First-principles data

crystal, symmetry, system, method, remark, result
hafnon (HfO₄Si), -, Re-for-Hf substitution (Re(Hf)), DD-RSH-CAM, -, "distance from the Re atom to its nearest neighbour, O (charge -3) 2.17 Å; displacement of the Re atom from the lattice site (charge -3) 0.67 Å"
Cu2O, Pn-3m, Re on Cu's site, r2SCAN, -, "distance from the Re atom to its nearest neighbour, O (charge +1) 2.03 Å; displacement of the Re atom from the lattice site (charge +1) 0.01 Å; distance from the Re atom to its nearest neighbour, O (charge 0) 2.04 Å; displacement of the Re atom from the lattice site (charge 0) 0.01 Å; distance from the Re atom to its nearest neighbour, O (charge -1) 2.04 Å; displacement of the Re atom from the lattice site (charge -1) 0.36 Å"
ordered PbZr₀.₅Ti₀.₅O₃, "R3m, rhombohedral", "Re-for-Pb substitution (Re(Pb)), Wyckoff 3a site, 9-fold coordinated by O, mean neighbour distance 2.77 Å", r2SCAN, this charge state isn't settled, "distance from the Re atom to its nearest neighbour, O (charge -1) 2.06 Å; displacement of the Re atom from the lattice site (charge -1) 1.52 Å; distance from the Re atom to its nearest neighbour, O (charge -3) 2.10 Å; displacement of the Re atom from the lattice site (charge -3) 1.56 Å"
Al₂MgO₄ spinel, -, Re-for-Al substitution (Re(Al)), DD-RSH-CAM, -, "distance from the Re atom to its nearest neighbour, O (charge -2) 2.19 Å; displacement of the Re atom from the lattice site (charge -2) 0.15 Å"